{"compound": "an isolated pair of neutral C and Na atoms", "system": "lowest electronic state found, head-on collision, by centre-of-mass energy", "method": "scalar-relativistic Hartree-Fock", "remark": "not checked against measurements", "distance of closest approach at 1000 eV [Å]": 0.2584, "distance of closest approach at 3000 eV [Å]": 0.1403}
{"compound": "an isolated pair of neutral N and Nb atoms", "system": "lowest electronic state found, head-on collision, by centre-of-mass energy", "method": "scalar-relativistic CCSD(T)", "remark": "not checked against measurements", "distance of closest approach at 1 eV [Å]": 1.276, "distance of closest approach at 3 eV [Å]": 1.240, "distance of closest approach at 10 eV [Å]": 1.151, "distance of closest approach at 30 eV [Å]": 1.014, "distance of closest approach at 300 eV [Å]": 0.627, "distance of closest approach at 1000 eV [Å]": 0.4178}
{"compound": "free pair of neutral calcium and gallium atoms", "system": "energies in the center-of-mass system, collision at zero impact parameter, lowest state found", "method": "scalar-relativistic ωB97M-V", "remark": "not checked against measurements", "distance of closest approach at 1 eV [Å]": 2.288, "distance of closest approach at 3 eV [Å]": 1.989, "distance of closest approach at 10 eV [Å]": 1.625, "distance of closest approach at 30 eV [Å]": 1.304, "distance of closest approach at 100 eV [Å]": 0.998, "distance of closest approach at 300 eV [Å]": 0.737}
{"compound": "free pair of neutral manganese and lutetium atoms", "system": "energies in the center-of-mass system, collision at zero impact parameter, lowest state found", "method": "scalar-relativistic Hartree-Fock", "remark": "not checked against measurements", "distance of closest approach at 3000 eV [Å]": 0.4519}
{"compound": "free pair of neutral vanadium and indium atoms", "system": "energies in the center-of-mass system, collision at zero impact parameter, lowest state found", "method": "scalar-relativistic PBE0", "remark": "not checked against measurements", "distance of closest approach at 1 eV [Å]": 2.057, "distance of closest approach at 3 eV [Å]": 1.914, "distance of closest approach at 10 eV [Å]": 1.673, "distance of closest approach at 30 eV [Å]": 1.402, "distance of closest approach at 100 eV [Å]": 1.101, "distance of closest approach at 300 eV [Å]": 0.836}
{"compound": "free pair of neutral silicon and manganese atoms", "system": "energies in the center-of-mass system, collision at zero impact parameter, lowest state found", "method": "scalar-relativistic ωB97M-V", "remark": "not checked against measurements", "distance of closest approach at 1000 eV [Å]": 0.4464, "distance of closest approach at 3000 eV [Å]": 0.2945}
{"compound": "free pair of neutral beryllium and ruthenium atoms", "system": "energies in the center-of-mass system, collision at zero impact parameter, lowest state found", "method": "scalar-relativistic CCSD(T)", "remark": "not checked against measurements", "distance of closest approach at 1 eV [Å]": 1.479, "distance of closest approach at 3 eV [Å]": 1.386, "distance of closest approach at 10 eV [Å]": 1.208, "distance of closest approach at 30 eV [Å]": 0.988, "distance of closest approach at 100 eV [Å]": 0.752, "distance of closest approach at 300 eV [Å]": 0.543}
{"compound": "free pair of neutral boron and rubidium atoms", "system": "energies in the center-of-mass system, collision at zero impact parameter, lowest state found", "method": "scalar-relativistic MP2", "remark": "not checked against measurements", "distance of closest approach at 1 eV [Å]": 1.971, "distance of closest approach at 3 eV [Å]": 1.727, "distance of closest approach at 10 eV [Å]": 1.378, "distance of closest approach at 30 eV [Å]": 1.098, "distance of closest approach at 100 eV [Å]": 0.818, "distance of closest approach at 300 eV [Å]": 0.572}
{"compound": "free pair of neutral nitrogen and titanium atoms", "system": "energies in the center-of-mass system, collision at zero impact parameter, lowest state found", "method": "scalar-relativistic MP2", "remark": "not checked against measurements", "distance of closest approach at 1 eV [Å]": 1.187, "distance of closest approach at 3 eV [Å]": 1.148, "distance of closest approach at 10 eV [Å]": 1.052, "distance of closest approach at 30 eV [Å]": 0.909, "distance of closest approach at 100 eV [Å]": 0.722, "distance of closest approach at 300 eV [Å]": 0.542}
{"compound": "an isolated pair of neutral Cr and Mo atoms", "system": "lowest electronic state found, head-on collision, by centre-of-mass energy", "method": "scalar-relativistic MP2", "remark": "not checked against measurements; less sure, as one determinant describes the pair poorly", "distance of closest approach at 1000 eV [Å]": 0.589}
{"compound": "free pair of neutral chlorine and ruthenium atoms", "system": "energies in the center-of-mass system, collision at zero impact parameter, lowest state found", "method": "scalar-relativistic CCSD(T)", "remark": "not checked against measurements", "distance of closest approach at 1 eV [Å]": 1.683, "distance of closest approach at 3 eV [Å]": 1.617, "distance of closest approach at 10 eV [Å]": 1.469, "distance of closest approach at 30 eV [Å]": 1.263, "distance of closest approach at 100 eV [Å]": 1.013, "distance of closest approach at 300 eV [Å]": 0.794}
{"compound": "free pair of neutral neon and tungsten atoms", "system": "energies in the center-of-mass system, collision at zero impact parameter, lowest state found", "method": "scalar-relativistic PBE0", "remark": "not checked against measurements; lacks spin-orbit coupling, which matters here", "distance of closest approach at 1 eV [Å]": 2.163, "distance of closest approach at 3 eV [Å]": 1.781, "distance of closest approach at 10 eV [Å]": 1.474, "distance of closest approach at 30 eV [Å]": 1.225, "distance of closest approach at 100 eV [Å]": 0.942, "distance of closest approach at 300 eV [Å]": 0.718}
{"compound": "free pair of neutral boron and magnesium atoms", "system": "energies in the center-of-mass system, collision at zero impact parameter, lowest state found", "method": "scalar-relativistic Hartree-Fock", "remark": "not checked against measurements", "distance of closest approach at 1 eV [Å]": 1.808, "distance of closest approach at 3 eV [Å]": 1.583, "distance of closest approach at 10 eV [Å]": 1.273, "distance of closest approach at 30 eV [Å]": 0.923, "distance of closest approach at 100 eV [Å]": 0.627, "distance of closest approach at 300 eV [Å]": 0.4304}
{"compound": "free pair of neutral selenium and strontium atoms", "system": "energies in the center-of-mass system, collision at zero impact parameter, lowest state found", "method": "scalar-relativistic LDA", "remark": "not checked against measurements", "distance of closest approach at 1 eV [Å]": 1.920, "distance of closest approach at 3 eV [Å]": 1.847, "distance of closest approach at 10 eV [Å]": 1.675, "distance of closest approach at 30 eV [Å]": 1.425, "distance of closest approach at 100 eV [Å]": 1.126, "distance of closest approach at 300 eV [Å]": 0.857}
{"compound": "an isolated pair of neutral F and Sc atoms", "system": "lowest electronic state found, head-on collision, by centre-of-mass energy", "method": "scalar-relativistic LDA", "remark": "not checked against measurements", "distance of closest approach at 1000 eV [Å]": 0.3748, "distance of closest approach at 3000 eV [Å]": 0.2304}
{"compound": "free pair of neutral nitrogen and osmium atoms", "system": "energies in the center-of-mass system, collision at zero impact parameter, lowest state found", "method": "scalar-relativistic PBE0", "remark": "not checked against measurements; lacks spin-orbit coupling, which matters here", "distance of closest approach at 1 eV [Å]": 1.284, "distance of closest approach at 3 eV [Å]": 1.250, "distance of closest approach at 10 eV [Å]": 1.166, "distance of closest approach at 30 eV [Å]": 1.035, "distance of closest approach at 100 eV [Å]": 0.847}
{"compound": "an isolated pair of neutral Sc and Ni atoms", "system": "lowest electronic state found, head-on collision, by centre-of-mass energy", "method": "scalar-relativistic CCSD(T)", "remark": "not checked against measurements", "distance of closest approach at 1000 eV [Å]": 0.511, "distance of closest approach at 3000 eV [Å]": 0.3444}
{"compound": "free pair of neutral vanadium and barium atoms", "system": "energies in the center-of-mass system, collision at zero impact parameter, lowest state found", "method": "scalar-relativistic CCSD(T)", "remark": "not checked against measurements", "distance of closest approach at 100 eV [Å]": 1.125, "distance of closest approach at 1000 eV [Å]": 0.616, "distance of closest approach at 3000 eV [Å]": 0.4385}
{"compound": "free pair of neutral neon and germanium atoms", "system": "energies in the center-of-mass system, collision at zero impact parameter, lowest state found", "method": "scalar-relativistic ωB97M-V", "remark": "not checked against measurements", "distance of closest approach at 1000 eV [Å]": 0.4296, "distance of closest approach at 3000 eV [Å]": 0.2819}
{"compound": "an isolated pair of neutral F and Mn atoms", "system": "lowest electronic state found, head-on collision, by centre-of-mass energy", "method": "scalar-relativistic Hartree-Fock", "remark": "not checked against measurements", "distance of closest approach at 1 eV [Å]": 1.420, "distance of closest approach at 3 eV [Å]": 1.364, "distance of closest approach at 10 eV [Å]": 1.226, "distance of closest approach at 30 eV [Å]": 1.034, "distance of closest approach at 100 eV [Å]": 0.765, "distance of closest approach at 300 eV [Å]": 0.566}
{"compound": "free pair of neutral carbon and magnesium atoms", "system": "energies in the center-of-mass system, collision at zero impact parameter, lowest state found", "method": "scalar-relativistic PBE0", "remark": "not checked against measurements", "distance of closest approach at 1 eV [Å]": 1.554, "distance of closest approach at 3 eV [Å]": 1.450, "distance of closest approach at 10 eV [Å]": 1.233, "distance of closest approach at 30 eV [Å]": 0.933, "distance of closest approach at 100 eV [Å]": 0.644, "distance of closest approach at 300 eV [Å]": 0.4483}
{"compound": "free pair of neutral fluorine and copper atoms", "system": "energies in the center-of-mass system, collision at zero impact parameter, lowest state found", "method": "scalar-relativistic ωB97M-V", "remark": "not checked against measurements", "distance of closest approach at 1000 eV [Å]": 0.3986, "distance of closest approach at 3000 eV [Å]": 0.2562}
{"compound": "an isolated pair of neutral Na and Hf atoms", "system": "lowest electronic state found, head-on collision, by centre-of-mass energy", "method": "scalar-relativistic LDA", "remark": "not checked against measurements", "distance of closest approach at 300 eV [Å]": 0.732, "distance of closest approach at 1000 eV [Å]": 0.521, "distance of closest approach at 3000 eV [Å]": 0.3583}
{"compound": "free pair of neutral magnesium and niobium atoms", "system": "energies in the center-of-mass system, collision at zero impact parameter, lowest state found", "method": "scalar-relativistic MP2", "remark": "not checked against measurements", "distance of closest approach at 1 eV [Å]": 2.151, "distance of closest approach at 3 eV [Å]": 1.917, "distance of closest approach at 10 eV [Å]": 1.598, "distance of closest approach at 30 eV [Å]": 1.299, "distance of closest approach at 100 eV [Å]": 0.993, "distance of closest approach at 1000 eV [Å]": 0.4995}